Task: estimate the r²SCAN result for V3TaP4 in P-3m1, No. 164.
Answer: K0 183 GPa

Task: estimate the DD-r2SCANH with spin-orbit coupling result for Li2Pd3O7 in C2/m.
Answer: Eg^dir − Eg (DD-r2SCANH) 0.10 eV

Q: What does HSE give for CsSnAsSe3 in R3m?
A: The theoretical direct band gap is 1.59 eV.

Q: What does r²SCAN give for BiTi3 in Pm-3n, No. 223?
A: The magnetization M is 0.66 Bohr magnetons per atom.

Task: estimate the GGA-PBE result for Zr6BaS8 in R-3, No. 148.
Answer: V/N 24.3 Å^3/atom

Task: estimate the HSE06+D3 result for SnCaF4 in P4/nmm, No. 129.
Answer: formation enthalpy -3.12 eV/atom

Q: What does GW (G0W0 from r2SCAN) give for CdNa2S2 in Ibam, No. 72?
A: The theoretical Eg is 3.41 eV.

When ZrNI (FeOCl type, Pmmn) is measured, the density is 5.31 g/cm³ (X-ray density, X-ray powder diffraction).
Task: estimate the r2SCAN+rVV10 result for ZrNI in P4/nmm, No. 129.
Answer: calculated density 5.83 g/cm³, E_hull (compound itself excluded from the hull) 63 meV/atom and E_coh 5.68 eV/atom

Task: estimate the HSEsol result for PbNaRbTe2 in I-4m2, No. 119.
Answer: formation enthalpy -0.75 eV/atom

Task: estimate the r²SCAN result for TaLi3S4 in P6_3mc, No. 186.
Answer: calculated density 3.08 g/cm³ and E_coh 4.41 eV/atom

Task: estimate the r²SCAN result for Th2FeS5 in C2/c, No. 15.
Answer: largest local moment 3.39 μB, saturation magnetic polarisation Js 0.00 T and min(E_non-FM) − EFM -62 meV per magnetic atom

Measurements on MgBr2 (P-3m1) find a density of 3.72 g/cm³ (trigonal) and a cohesive energy of 214 kcal/mol (298 K).
Task: estimate the r2SCAN+rVV10 result for MgBr2 in P-3m1, No. 164.
Answer: calculated density 3.85 g/cm³ and E_coh 3.30 eV/atom

Q: What does r²SCAN give for Ni3In2Se2 in R-3m?
A: The V/N is 17.1 Å^3/atom.

Task: estimate the GGA-PBE result for SbOF in C222, No. 21.
Answer: theoretical direct band gap 3.25 eV

As measured, FeCuSe2 (eskebornite, Pm-3m) has a density of 5.35 g/cm³ (directly measured).
Task: estimate the GGA-PBE result for FeCuSe2 in P-42m, No. 111.
Answer: calculated density 5.54 g/cm³, E_hull (compound itself excluded from the hull) 32 meV/atom, E_coh 3.66 eV/atom and total density of states (TDOS) at EF 0.07 per eV per atom

Q: What does r²SCAN give for YbAgAs in P-62m?
A: The calculated density is 9.44 g/cm³, the E_coh is 3.50 eV/atom and the total density of states (TDOS) at EF is 0.05 per eV per atom.